| compound | space group | theory | remark | energy of formation [eV/atom] | measured |
|---|---|---|---|---|---|
| GaIn2P2Sb | #156 | r2SCAN | - | -0.24 | - |
| ordered Mg0.5Zn0.5Y | #123 | PBEsol | - | -0.23 | - |
| TlY2CsSe4 | #187 | TPSS | - | -1.65 | - |
| Mo2HfSiC4 | #156 | r2SCAN | - | 0.09 | - |
| PbLaO2F | P21/m | PBEsol | - | -2.73 | - |
| NbZrCN | #51 | LDA | doubtful: it includes the strain energy of another functional's geometry | -1.41 | - |
| TiNa3KS4 | #215 | r2SCAN | - | -1.45 | - |
| In2Au | #129 | mBEEF | doubtful: it includes the strain energy of another functional's geometry | -0.07 | In2Au (Fm-3m): formation enthalpy -18 kcal/mol (298.15 K) |
| Rh2Pd | #139 | r2SCAN | - | 0.07 | - |
| Hg2SrO3 | #71 | MACE-MPA-0 (machine-learned potential) | - | -1.12 | - |
| ordered Si0.5Ge0.1Sn0.4 | #119 | PET-OMat-S (machine-learned potential) | - | 0.14 | - |
| Cd2RbBO3BrCl | #146 | PBEsol | - | -1.67 | - |
| Zn2MgS3 | #156 | PBEsol | - | -1.00 | - |
| Fe3Rh2 | #139 | r2SCAN | - | -0.21 | - |
| Mo6IrAl | Pm-3 | PET-MAD-S 1.6 (machine-learned potential) | - | -0.22 | - |
| W2SrBaO8 | #119 | r2SCAN | - | -2.83 | - |